La on Ca's site in CaF2 (Fm-3m) (net spin 0 μB at charge +1 and 1 μB at charge 0) was studied in DFT-HSE06 (remark: from an extrapolated curve; such values missed their lab check), where its relaxation energy in charge state 0, from the equilibrium geometry of charge state +1 equals 1.43 eV and its electron–phonon coupling strength (Huang–Rhys factor) in charge state 0, from the geometry of charge state +1 equals 34.